{"formula": "zinc-blende AsGa", "sg": "F-43m, #216", "case": "As-N pair (AsGa–NAs), charge 0, C3v symmetry, atom: the defect's N, with 3 Ga as neighbours", "xc": "DFT (r2SCAN)", "largest principal self-force constant with all other atoms frozen [eV/Å²]": 18.4, "on-site IFC (intermediate axis, other atoms fixed) [eV/Å²]": 18.3, "on-site IFC (softest axis, other atoms fixed) [eV/Å²]": 3.07}
{"formula": "O-decorated V_N near the interface between SiO2 and GaN(1-100)", "case": "0.5 Å into the GaN from interface 1", "xc": "hybrid DFT (HSE06)", "remark": "one site in one model; includes a wider rearrangement of the stack; the carrier is trapped on other atoms nearby; not checked against measurements", "binding energy of O relative to a free O atom (positive if bound), charge state 0 before and after binding [eV]": 7.05}
{"formula": "diamond cubic Si", "sg": "Fd-3m, #227", "case": "Au-Ga pair (AuSi–GaSi), charge -2, atom: Ga with 3 Si at 2.38 to 2.39 Å and 1 Au at 2.61 Å, part of the defect", "xc": "r²SCAN ΔSCF", "remark": "such values missed their lab check, which had only other elements; one k-point can split like atoms by about 0.3 eV; less sure, as charge may have moved towards the hole", "Ga 2p core-level shift with respect to Ga_Si in the -1 charge state [eV]": 0.27, "Ga 2p XPS shift due to final-state effects (referenced to gallium substituting for silicon in the -1 charge state) [eV]": 0.06}
{"formula": "Hf0.5Zr0.5O2 on SiO2/Si(001)", "case": "O atom (bonded to 3 Si at 1.75 to 1.86 Å; 4.3 Å from the defect's centre; 0.1 Å into the amorphous SiO2 from the Si/SiO2 interface at the channel's lower face) at an O vacancy (charge +2; 1.7 Å into the amorphous SiO2 from the SiO2/Hf0.5Zr0.5O2 interface nearest the channel's lower face) in a stack", "xc": "PBEsol ΔSCF on HSE06 geometries", "remark": "atoms' shifts narrowly missed their lab check; one small model of the interface", "shift in the oxygen 1s binding energy from its average in the interior of the amorphous SiO2 on the channel's upper face in the structure without the defect [eV]": 0.97, "initial-state term of the O 1s binding-energy shift relative to the average line in the amorphous SiO2 on the channel's top face without the defect [eV]": 2.17, "screening part of the O 1s core-level binding-energy shift vs. the average line in defect-free a-SiO2 on the channel's upper face [eV]": -1.20}
{"formula": "amorphous SiO2 after drying, with 1.4 free OH/nm² and exposed, strained Si centers", "case": "N atom (bonded to 2 C and Ta; one of 3 alike) of intact adsorbed Ta(NMe2)5, coverage 0.69 per nm²", "xc": "HSE06 ΔSCF on r²SCAN+rVV10 geometries", "remark": "not checked against measurements; one small patch, and a learned potential made the glass; the surface is metastable, as it has a lower form; at best metastable, as a reacted form is lower", "N 1s core-level shift referenced to N with 2 C neighbours and one Ta neighbour in Ta(NMe2)5 vapour, averaged over 5 such atoms [eV]": 1.52}
{"formula": "amorphous In-Ga-Zn oxide (In:Ga:Zn = 4:2:3)", "case": "O atom (bonded to 1 In and 3 Zn; 2.84 Å from the defect) at an O vacancy with one H 2.2 Å away (charge -1; as H on metal; the missing O was bonded to 1 In, 1 Ga and 2 Zn; the metals nearest to the vacant site are Zn at 1.4 Å, Ga at 1.5 Å, Zn at 2.0 Å, In at 2.4 Å and Zn at 3.4 Å)", "xc": "HSE06 on r²SCAN geometries", "remark": "such values missed their lab check; a learned potential made the glass; it may ionize in a larger cell; metals trap two of the electrons, and in HSE06 such forms are almost never as stable as charge +1", "oxygen-17 quadrupolar coupling C_Q [MHz]": 2.53}
{"formula": "amorphous In-Ga-O with In:Ga = 2:1", "case": "O atom (neighbours In at 2.09 Å (which has 5 O), In at 2.11 Å (6 O), In at 2.28 Å (6 O), In at 2.46 Å (6 O)), defect-free, quenched sample 6", "xc": "HSE06 ΔSCF on r²SCAN geometries", "remark": "not checked against measurements; a learned potential made the glass", "O 1s core-level shift (CLS) from the mean O binding energy in the pristine film [eV]": -0.53}
{"formula": "amorphous mixed oxide of indium, gallium and zinc in the atomic proportions 2:1:2", "case": "metal atom (of those within 4 Å) whose 1s level changes most at an O vacancy (charge +2)", "xc": "LAK ΔSCF on r²SCAN geometries", "remark": "not checked against measurements; a learned potential made the glass; without the cell's charged background, about 0.2 eV higher per unit of positive charge; some sites include a lasting rearrangement of the glass", "Zn 2p ⟨ΔEb⟩ over the 3 sites with bonds to 3 O (zero at the mean Zn binding energy of the film without defects) [eV]": 0.92, "Zn 2p ⟨ΔEb⟩ over the 9 sites with bonds to 4 O (zero at the mean Zn binding energy of the film without defects) [eV]": 0.08}
{"formula": "hafnon (HfO4Si)", "case": "Cu substituting for Hf (CuHf), charge +1, spin 2, about C1 symmetry, nucleus: Cu with 5 O at 1.93 to 2.06 Å, part of the defect and with the most spin", "xc": "DD-PBE0 on HSE06 geometries", "remark": "transition-metal guests' couplings missed their lab check; a lower, rearranged state exists; the orbital term is left out, and may be large", "axial hyperfine parameter b of copper-63 (A∥ = a_iso + 2b) [MHz]": 11.9}
{"formula": "interstitial O near the interface of Al2O3 on Al0.25Ga0.75N(0001)", "case": "0.9 Å into the amorphous Al2O3 from interface 1, the Ga face, (0001), of Al0.25Ga0.75N against Al2O3, bonded to 3 Al at charge +1, bonded to 3 Al at charge -2", "xc": "TASK", "remark": "one site in one model; one charge is only metastable; the glass itself may hold the carrier; the defect moves or rebonds away from this site; its depth differs with its charge; the same calculation in HSE06 missed its lab check", "ε(+1/0) − E_VBM, Al0.25Ga0.75N [eV]": -0.10}
{"formula": "amorphous In-Zn oxide (In:Zn = 1:5)", "case": "O atom (bonded to 4 Zn; 3.09 Å from the defect) at an O vacancy holding one H (charge +1; as H on metal; the missing O was bonded to 1 In and 3 Zn; nearest metals Zn at 2.0 Å, Zn at 2.2 Å, In at 2.6 Å, Zn at 2.7 Å and Zn at 3.2 Å)", "xc": "DFT (r2SCAN)", "remark": "such values missed their lab check; a learned potential made the glass; the sign means little, as η is near 1", "oxygen-17 quadrupolar coupling C_Q [MHz]": 2.46, "quadrupole asymmetry parameter η": 0.92}
{"formula": "α-Al2O3", "case": "Te substituting for O (TeO), net spin 0 μB at charge +6 and 1 μB at charge +5", "xc": "DFT (r2SCAN)", "remark": "it has rearranged away from the named sites; the same atoms are lower as another defect; an unsure charge correction; such barriers missed their lab check, and real ones can be far lower", "classical hole trapping barrier from configuration-coordinate potential energy curves, defect charge +5 before capture [eV]": 0.15, "hole capture barrier from Marcus theory (initial charge state +5) [eV]": 0.17}